{"compound": "Sc4Rh2CuGa intermetallic", "space_group": "No. 166", "method": "r2SCAN", "bare conduction-electron plasma energy E_p [eV]": 4.41, "lowest plasmon energy [eV]": 13.32, "quasi-static Q_LSPR (−ε_1/ε_2) at 633 nm": 0.18, "percentage of solar radiation absorbed by an opaque slab [%]": 42, "visible transmittance T_vis at a film thickness of 10 nm [%]": 51, "width of the photon-energy range with hyperbolic dispersion [eV]": 0.00}
{"compound": "lanthanum iridium silicide (LaIrSi2)", "space_group": "No. 63", "method": "r2SCAN", "bare conduction-electron plasma energy E_p [eV]": 4.65, "lowest unscreened intraband plasma energy over electric-field directions [eV]": 2.57, "lowest plasmon energy [eV]": 15.71, "percentage of solar radiation absorbed by an opaque slab [%]": 44, "visible transmittance T_vis at a film thickness of 10 nm [%]": 33, "width of the photon-energy range with hyperbolic dispersion [eV]": 0.00}